pristine C54 TiSi$_2$(001), surface Ti atom (bonded to 8 Si, and to Br of the adsorbate; level with the adsorbate-free surface's top heavy atom) beside intact adsorbed HBr, coverage = 0.64/nm2
functional: r2SCAN+rVV10
remark: the thin slab distorts; the surface is metastable, as it has a lower form; at best metastable, as a reacted form is lower
shortest Ti-Si bond distance: 2.55 Å
d$_{max}$(Ti–Si): 2.88 Å
distance from surface Ti to the bonded Br atom of the adsorbate: 2.76 Å